According to PBE0@PBE, an ultrathin sheet of WO2 has an electron affinity of 4.17 eV.